Calculated properties

Within PBE, pyrochlore bismuth stannate is found to have a volume of 14.1 Å³/atom.